{"compound": "an extra Ru atom in amorphous Al2SiO5", "system": "charge +1, mean over cells", "method": "HSE06 on r2SCAN geometries", "remark": "not checked against measurements; a learned potential made the glass", "barrier for 10 Å migration out of its deepest site [eV]": 1.90}
{"compound": "an extra Ba atom in organosilicate glass (SiCOH) with CH2 as a quarter of its bridges", "system": "charge +2, mean over cells", "method": "DD-PBE0 on r2SCAN geometries", "remark": "not checked against measurements; the glass is a bond-switching model", "barrier for 10 Å migration out of its deepest site [eV]": 1.62}